DFT results

Ta_Hf–La_Zr in HfZrO₄ (HZO) (#7) (polar orthorhombic phase, Hf and Zr in alternate (001) planes, charge 0, atom: Ta with 7 O at 1.93 to 2.30 Å, part of the defect) was studied in PBEsol ΔSCF on r2SCAN geometries (remark: such values missed their lab check, which had only other elements; the frozen core may make Ta's shifts 10 to 20% too large), where its core-level Ta 4f binding-energy shift (relative to Ta on Hf's site at charge +1) equals -0.27 eV.
Within r2SCAN ΔSCF, Hᵢ–Ta_W in 2H-tungsten disulphide (2H polytype, at the measured lattice, charge 0, atom: Ta with 1 H at 1.91 Å and 6 S at 2.42 to 2.47 Å, part of the defect) (remark: such values missed their lab check, which had only other elements; the frozen core may make Ta's shifts 10 to 20% too large) is found to have a core-level Ta 4f binding-energy shift (relative to Ta on W's site at charge -1) of 0.80 eV, an initial-state part of the Ta 4f shift (relative to Ta on W's site at charge -1) of 0.76 eV and a final-state (screening) part of the Ta 4f shift (relative to Ta on W's site at charge -1) of 0.04 eV.
Within HSE06 ΔSCF on r2SCAN geometries, Ta_Zr–Si_Zr in monoclinic zirconium dioxide (#14) (charge +1, atom: Ta with 7 O at 1.95 to 2.24 Å, part of the defect) (remark: such values missed their lab check, which had only other elements; the frozen core may make Ta's shifts 10 to 20% too large) is found to have a core-level Ta 4f binding-energy shift (relative to Ta on Zr's site at charge +1) of -0.39 eV.